First-principles data

Calculations on a Zn atom (neighbours O at 1.91, 1.97, 2.00 and 2.07 Å; nearest metal Ga at 3.11 Å; 2.37 Å from the defect) at interstitial H (charge +1; as a hydroxyl; nearest metals Zn at 2.4 Å, Zn at 2.4 Å, In at 2.7 Å, In at 3.4 Å and Ga at 3.5 Å) in amorphous 2:2:1 indium-gallium-zinc oxide with LAK ΔSCF on r²SCAN geometries (remark: not checked against measurements; a learned potential made the glass; without the cell's charged background, about 0.2 eV higher per unit of positive charge) yield a core-level Zn 2p binding-energy shift (relative to its element's mean in the defect-free film) of 0.29 eV. Calculations on a Zn atom (with a share of the trapped electrons; neighbours O at 1.97, 1.97 and 2.17 Å; nearest metal Zn at 2.53 Å; 2.25 Å from the defect) at an O vacancy (charge 0; the missing O was bonded to 4 Zn; nearest metals Zn at 1.5 Å, Zn at 1.6 Å, Zn at 2.3 Å, Zn at 2.4 Å and Zn at 3.6 Å) in amorphous Ga-Zn oxide (Ga:Zn = 1:5) with HSE06 ΔSCF on r²SCAN geometries (remark: not checked against measurements; a learned potential made the glass) yield a core-level Zn 2p binding-energy shift (relative to its element's mean in the defect-free film) of 0.11 eV. With r²SCAN ΔSCF on HSE06 geometries, we obtain for a Zn atom (bonded to 4 O at 1.86 to 2.05 Å; 6.5 Å into the amorphous InGaZnO4 from the interface) in a stack of a-SiO2-coated a-InGaZnO4 (model structure 2) (remark: atoms' shifts narrowly missed their lab check; one small model of the interface) a core-level Zn 2p binding-energy shift (relative to the mean line inside the amorphous InGaZnO4) of 0.03 eV. Calculations on a Zn atom (with a share of the trapped electrons; neighbours O at 1.98, 2.02 and 2.09 Å; nearest metal In at 2.64 Å; 2.36 Å from the defect) at interstitial H (charge -1; as a hydroxyl; nearest metals Zn at 2.4 Å, Zn at 2.5 Å, In at 2.5 Å, In at 2.9 Å and In at 3.3 Å) in amorphous 5:1:3 indium-gallium-zinc oxide with HSE06 ΔSCF on r²SCAN geometries (remark: not checked against measurements; a learned potential made the glass; it may ionize in a larger cell; metals trap two of the electrons, and in HSE06 such forms are almost never as stable as charge +1; includes a lasting rearrangement of the glass; without the cell's charged background, about 0.2 eV higher per unit of positive charge) yield a core-level Zn 2p binding-energy shift (relative to its element's mean in the defect-free film) of -0.15 eV. With HSE06 ΔSCF on r²SCAN geometries, we obtain for a Zn atom (neighbours O at 1.92, 2.00 and 2.02 Å; H at 1.61 Å; nearest metal Zn at 2.88 Å; 1.61 Å from the defect) at interstitial H (charge -1; as H on metal; nearest metals Zn at 1.6 Å, Zn at 1.6 Å, In at 2.7 Å, Zn at 3.1 Å and Zn at 3.2 Å) in amorphous In-Ga-Zn oxide (In:Ga:Zn = 1:3:6) (remark: not checked against measurements; a learned potential made the glass; usually not the lowest form at this charge; includes a lasting rearrangement of the glass; without the cell's charged background, about 0.2 eV higher per unit of positive charge) a core-level Zn 2p binding-energy shift (relative to its element's mean in the defect-free film) of 0.12 eV. Calculations on a Zn atom (neighbours O at 2.03, 2.08, 2.18 and 2.20 Å; H at 1.68 Å; nearest metal Zn at 2.94 Å; 1.68 Å from the defect) at interstitial H (charge -1; as H on metal; nearest metals Zn at 1.7 Å, In at 2.1 Å, Zn at 2.3 Å, Ga at 2.6 Å and In at 3.2 Å) in amorphous In-Ga-Zn oxide (In:Ga:Zn = 1:1:2) with LAK ΔSCF on r²SCAN geometries (remark: not checked against measurements; a learned potential made the glass; usually not the lowest form at this charge; without the cell's charged background, about 0.2 eV higher per unit of positive charge) yield a core-level Zn 2p binding-energy shift (relative to its element's mean in the defect-free film) of -0.19 eV. With HSE06 ΔSCF on r²SCAN geometries, we obtain for a Zn atom (neighbours O at 1.96, 1.96 and 2.15 Å; H at 1.73 Å; nearest metal Zn at 2.63 Å; 1.73 Å from the defect) at an O vacancy holding one H (charge +1; as H on metal; the missing O was bonded to 2 In and 1 Ga; nearest metals Ga at 1.9 Å, In at 2.4 Å, In at 2.9 Å, Zn at 3.3 Å and Zn at 4.0 Å) in amorphous InGaZnO4 of low density (4.75 g/cm³) (remark: not checked against measurements; a learned potential made the glass; without the cell's charged background, about 0.2 eV higher per unit of positive charge) a core-level Zn 2p binding-energy shift (relative to its element's mean in the defect-free film) of 0.58 eV. With LAK ΔSCF on r²SCAN geometries, we obtain for a Zn atom (neighbours O at 1.93, 1.94, 1.96 and 2.33 Å; nearest metal Zn at 2.89 Å; 2.58 Å from the defect) at interstitial H (charge +1; as a hydroxyl; nearest metals Ga at 2.4 Å, Ga at 2.6 Å, Zn at 2.6 Å, Zn at 2.6 Å and Zn at 2.6 Å) in a-GaZnO (Ga:Zn = 1:1) (remark: not checked against measurements; a learned potential made the glass; includes a lasting rearrangement of the glass; without the cell's charged background, about 0.2 eV higher per unit of positive charge) a core-level Zn 2p binding-energy shift (relative to its element's mean in the defect-free film) of 0.77 eV. With r²SCAN ΔSCF on HSE06 geometries, we obtain for a Zn atom (bonded to 4 O at 1.96 to 2.02 Å; 2.2 Å from the defect's centre; 1.5 Å into the amorphous In3GaZn2O8 from the interface) at an O vacancy (charge +2; 1.6 Å into the amorphous In3GaZn2O8 from the interface) in a stack of all-amorphous HfO2-on-In3GaZn2O8 stack (remark: atoms' shifts narrowly missed their lab check; one small model of the interface; includes a wider rearrangement of the stack) a core-level Zn 2p binding-energy shift (relative to the mean line inside the amorphous In3GaZn2O8 without the defect) of 0.78 eV. Calculations on a Zn atom (with a share of the trapped electrons; neighbours O at 1.96, 2.05 and 2.07 Å; nearest metal In at 2.67 Å; 2.99 Å from the defect) at interstitial H (charge -1; as a hydroxyl; nearest metals Ga at 2.4 Å, Zn at 2.6 Å, In at 2.9 Å, Zn at 3.0 Å and Zn at 3.0 Å) in amorphous 1:3:2 indium-gallium-zinc oxide with HSE06 ΔSCF on r²SCAN geometries (remark: not checked against measurements; a learned potential made the glass; metals trap two of the electrons, and in HSE06 such forms are almost never as stable as charge +1; includes a lasting rearrangement of the glass; without the cell's charged background, about 0.2 eV higher per unit of positive charge) yield a core-level Zn 2p binding-energy shift (relative to its element's mean in the defect-free film) of 0.11 eV. With PBEsol ΔSCF on HSE06 geometries, we obtain for a Zn atom (bonded to 4 O at 1.85 to 2.10 Å; 2.1 Å from the defect's centre; 1.4 Å into the amorphous HfO2 from the interface) at an O vacancy with added 2 F (charge 0; 0.8 Å into the amorphous HfO2 from the interface) in a stack of all-amorphous HfO2-on-InGaZnO4 stack (remark: atoms' shifts narrowly missed their lab check; one small model of the interface; includes a wider rearrangement of the stack; atoms move off their sites) a core-level Zn 2p binding-energy shift (relative to the same atom without the defect) of 0.08 eV, an initial-state part of the Zn 2p shift (relative to the same atom without the defect) of 0.18 eV and a final-state (screening) part of the Zn 2p shift (relative to the same atom without the defect) of -0.10 eV. With HSE06 ΔSCF on r²SCAN geometries, we obtain for a Zn atom (neighbours O at 1.91, 1.92, 2.01 and 2.04 Å; nearest metal Zn at 2.73 Å; 3.79 Å from the defect) at interstitial H (charge +1; as a hydroxyl; nearest metals Ga at 2.4 Å, Ga at 2.5 Å, Zn at 2.8 Å, Zn at 2.9 Å and Zn at 3.3 Å) in a-GaZnO (Ga:Zn = 2:1) (remark: not checked against measurements; a learned potential made the glass; includes a lasting rearrangement of the glass; without the cell's charged background, about 0.2 eV higher per unit of positive charge) a core-level Zn 2p binding-energy shift (relative to its element's mean in the defect-free film) of -0.06 eV. Calculations on a Zn atom (with a share of the trapped electrons; neighbours O at 1.94, 1.98 and 2.00 Å; nearest metal Zn at 2.50 Å; 1.76 Å from the defect) at an O vacancy holding one H (charge -1; as H on metal; the missing O was bonded to 4 Zn; nearest metals Zn at 1.6 Å, Zn at 1.8 Å, Zn at 1.9 Å, Zn at 2.1 Å and Zn at 2.9 Å) in a-GaZnO (Ga:Zn = 1:2) with HSE06 ΔSCF on r²SCAN geometries (remark: not checked against measurements; a learned potential made the glass; it may ionize in a larger cell; metals trap two of the electrons, and in HSE06 such forms are almost never as stable as charge +1; without the cell's charged background, about 0.2 eV higher per unit of positive charge) yield a core-level Zn 2p binding-energy shift (relative to its element's mean in the defect-free film) of -0.71 eV. With r²SCAN ΔSCF on HSE06 geometries, we obtain for a Zn atom (bonded to 3 O at 1.84 to 1.95 Å; 1.8 Å from the defect's centre; 1.6 Å into the amorphous InGaZn4O7 from the interface) at an O vacancy with added 2 H (charge +4; 0.1 Å into the amorphous InGaZn4O7 from the interface) in a stack of all-amorphous Al2O3-on-InGaZn4O7 stack (remark: atoms' shifts narrowly missed their lab check; one small model of the interface; includes a wider rearrangement of the stack; the passivant doesn't stay bonded at the defect) a core-level Zn 2p binding-energy shift (relative to the mean line inside the amorphous InGaZn4O7 without the defect) of 2.11 eV. With LAK ΔSCF on r²SCAN geometries, we obtain for a Zn atom (neighbours O at 1.89, 1.99, 2.02 and 2.06 Å; nearest metal Zn at 2.90 Å) in amorphous 3:1:2 indium-gallium-zinc oxide (defect-free, quenched sample 1) (remark: not checked against measurements; a learned potential made the glass) a core-level Zn 2p binding-energy shift (relative to its element's mean in the defect-free film) of 0.18 eV. Calculations on a Zn atom (neighbours O at 1.90, 1.94, 1.97 and 1.98 Å; nearest metal Zn at 2.81 Å) in a-GaZnO (Ga:Zn = 5:1) (defect-free, quenched sample 1) with HSE06 ΔSCF on r²SCAN geometries (remark: not checked against measurements; a learned potential made the glass) yield a core-level Zn 2p binding-energy shift (relative to its element's mean in the defect-free film) of -0.56 eV. Calculations on a Zn atom (neighbours O at 1.98, 2.00, 2.11, 2.14 and 2.24 Å; nearest metal Ga at 2.85 Å; 2.56 Å from the defect) at interstitial H (charge +1; as a hydroxyl; nearest metals Ga at 2.4 Å, In at 2.5 Å, Zn at 2.6 Å, In at 2.6 Å and Zn at 3.0 Å) in amorphous 2:1:1 indium-gallium-zinc oxide with r²SCAN ΔSCF (remark: not checked against measurements; a learned potential made the glass; without the cell's charged background, about 0.2 eV higher per unit of positive charge) yield a core-level Zn 2p binding-energy shift (relative to its element's mean in the defect-free film) of 0.15 eV. With LAK ΔSCF on r²SCAN geometries, we obtain for a metal with a share of the trapped electrons at interstitial H (charge -1; with two electrons trapped on metals) in a-InZnO (In:Zn = 1:2) (remark: not checked against measurements; a learned potential made the glass; without the cell's charged background, about 0.2 eV higher per unit of positive charge; most sites may ionize in a larger cell; most sites are probably less stable than at charge +1) a core-level Zn 2p binding-energy shift (relative to its element's mean in the defect-free film, mean over 4 sites where that is Zn) of 0.05 eV, a core-level Zn 2p binding-energy shift (relative to its element's mean in the defect-free film, lowest of 4 sites where that is Zn) of -0.12 eV and a core-level Zn 2p binding-energy shift (relative to its element's mean in the defect-free film, highest of 4 sites where that is Zn) of 0.46 eV. With r²SCAN ΔSCF, we obtain for a Zn atom (neighbours O at 1.91, 1.94 and 2.01 Å; H at 1.70 Å; nearest metal Zn at 2.97 Å; 1.7 Å from the defect) at interstitial H (charge -1; as H on metal; nearest metals Zn at 1.7 Å, In at 1.9 Å, Zn at 2.3 Å, In at 2.7 Å and In at 3.3 Å) in amorphous 3:1:1 indium-gallium-zinc oxide (remark: not checked against measurements; a learned potential made the glass; usually not the lowest form at this charge; includes a lasting rearrangement of the glass; without the cell's charged background, about 0.2 eV higher per unit of positive charge) a core-level Zn 2p binding-energy shift (relative to its element's mean in the defect-free film) of 0.00 eV. With HSE06 ΔSCF on r²SCAN geometries, we obtain for a Zn atom (neighbours O at 1.88, 1.99, 2.03 and 2.08 Å; nearest metal Zn at 2.94 Å; 3.68 Å from the defect) at an O vacancy (charge +2; the missing O was bonded to 4 In; nearest metals In at 2.2 Å, In at 2.5 Å, In at 2.6 Å, In at 2.6 Å and Zn at 2.9 Å) in a-InZnO (In:Zn = 1:3) (remark: not checked against measurements; a learned potential made the glass; without the cell's charged background, about 0.2 eV higher per unit of positive charge) a core-level Zn 2p binding-energy shift (relative to its element's mean in the defect-free film) of 0.10 eV. Calculations on a Zn atom (neighbours O at 1.89, 1.97, 2.04 and 2.11 Å; nearest metal Ga at 2.84 Å) in amorphous In-Ga-Zn oxide (In:Ga:Zn = 4:2:3) (defect-free, quenched sample 5) with r²SCAN ΔSCF (remark: not checked against measurements; a learned potential made the glass) yield a core-level Zn 2p binding-energy shift (relative to its element's mean in the defect-free film) of 0.71 eV. Calculations on a Zn atom (neighbours O at 1.93, 1.95 and 1.98 Å; H at 1.64 Å; nearest metal In at 2.82 Å; 1.64 Å from the defect) at interstitial H (charge -1; as H on metal; nearest metals Zn at 1.6 Å, In at 2.0 Å, Zn at 2.8 Å, Zn at 3.5 Å and Zn at 3.6 Å) in amorphous 2:1:2 indium-gallium-zinc oxide with HSE06 ΔSCF on r²SCAN geometries (remark: not checked against measurements; a learned potential made the glass; usually not the lowest form at this charge; without the cell's charged background, about 0.2 eV higher per unit of positive charge) yield a core-level Zn 2p binding-energy shift (relative to its element's mean in the defect-free film) of -0.36 eV. Calculations on a Zn atom (neighbours O at 1.90, 1.96 and 2.03 Å; H at 1.66 Å; nearest metal Zn at 2.71 Å; 1.66 Å from the defect) at interstitial H (charge -1; as H on metal; nearest metals Zn at 1.7 Å, Zn at 1.9 Å, In at 2.5 Å, Zn at 2.6 Å and Zn at 2.7 Å) in a-InZnO (In:Zn = 1:5) with r²SCAN ΔSCF (remark: not checked against measurements; a learned potential made the glass; usually not the lowest form at this charge; without the cell's charged background, about 0.2 eV higher per unit of positive charge) yield a core-level Zn 2p binding-energy shift (relative to its element's mean in the defect-free film) of -0.36 eV. With HSE06 ΔSCF on r²SCAN geometries, we obtain for an Ag–vacancy defect pair (AgZn–VO) in zincite (ZnO) (charge -1, atom: Zn with 3 O at 2.00 to 2.02 Å and 1 Ag at 2.55 Å, 1.8 Å from the defect) (remark: such values missed their lab check, which had only other elements) a core-level Zn 2p binding-energy shift (relative to the perfect crystal) of -0.22 eV.